LDA against the same mixture relaxed again run on La₃Ni₄Si₄ (space group Immm), compare: mixture finished: energy in LDA above the mixture of its competing phases = 12 meV per atom